First-principles data

DFT (PBE) predicts that NaLaMn2O6 [P4/mmm] (no spin) (remark: doubtful: it includes the strain energy of another functional's geometry) has a total energy relative to the ferromagnetically initialized calculation of 942.1 meV per Mn atom.
DFT (PBEsol) gives Cu3Au-type Zn₃Mn (spins alternating (111) planes) (remark: doubtful: it includes the strain energy of another functional's geometry) a total energy relative to the ferromagnetically initialized calculation of 220.5 meV per Mn atom.
DFT (PBEsol) gives hexagonal MnCaN₂ [P6₃/mmc] (spins alternating (10-10) planes) (remark: doubtful: it includes the strain energy of another functional's geometry) a total energy relative to the ferromagnetically initialized calculation of -14.00 meV per Mn atom.
revPBE predicts that tetragonal MnO₂ (manganese dioxide) [I4/m] (no spin) (remark: doubtful: it includes the strain energy of another functional's geometry) has a total energy relative to the ferromagnetically initialized calculation of 905.4 meV per Mn atom.
DFT (PBE) gives cubic perovskite potassium manganese trifluoride [Pm-3m] (no spin) (remark: doubtful: it includes the strain energy of another functional's geometry) a total energy relative to the ferromagnetically initialized calculation of 2670 meV per Mn atom.